We ran WC on Zn substituting for B in CrGaB2O6 (space group R-3) (1 in 8) and found that its net spin magnetization integrated over the cell is 11 μ_B and its largest local magnetic moment (spin contribution) is 2.629 μ_B.

When a Rb<sub>Ba</sub> center in RuLaBa<sub>2</sub>O<sub>6</sub> (space group No. 148) (sublattice concentration 1/6) is calculated with r2SCAN+D3(BJ) (remark: not the ground state), the calculated widest DOS gap near the Fermi level E<sub>F</sub> is 0.743 eV and the calculated HOMO-LUMO gap is 0.000 eV.